Calculated properties

According to r2SCAN+D4, Li₂CuGaF₆ [C2/m, monoclinic] (remark: without LO-TO splitting) has a highest zone-center phonon frequency of 577 cm-1.